LDA predicts that MgZr3Sc3Sn (Pm) (remark: doubtful: it includes the strain energy of another functional's geometry) has a ΔE_mix vs. P-6m2 MgZr6Sn and P-6m2 MgSc6Sn of 25.32 meV atom⁻¹.